Simulation summary

With DFT (r2SCAN), we obtain for SmV2O9I (Pbcm) a shortest V–O bond length of 1.63 Å, a shortest I–O bond length of 1.79 Å and a shortest Sm–O bond length of 2.36 Å.
With DFT (r2SCAN), we obtain for Sc3Co2IrSn3 (P-62m) a shortest Co–Sn bond length of 2.66 Å, a shortest Ir–Sn bond length of 2.72 Å and a shortest Sc–Ir bond length of 2.85 Å.
With r2SCAN+rVV10, we obtain for C12H6N4 (C2/c) a shortest C–H bond length of 1.08 Å, a shortest C–N bond length of 1.15 Å and a C–C nearest-neighbor distance of 1.39 Å.
Calculations on the Ca-Sc-Au compound CaScAu4 (P4/mmm) with DFT (r2SCAN) yield an Au–Au nearest-neighbor distance of 2.83 Å, a shortest Sc–Au bond length of 2.91 Å and a shortest Ca–Au bond length of 3.01 Å.